Calculated properties

## BaPd4In2Sn (R-3m)
r2SCAN meta-GGA results
shortest Pd–Sn bond length: 2.64 Å
shortest Pd–In bond length: 2.69 Å
shortest Ba–Pd bond length: 3.45 Å

## La2CoNi2 (Immm)
r2SCAN meta-GGA results
shear modulus: 13.3 GPa
elastic modulus (E): 37.6 GPa
Poisson's ratio ν: 0.41
mass per unit volume: 7.64 g cm⁻³
inverse volume compressibility: 67.6 GPa
elastic anisotropy (universal index): 6.9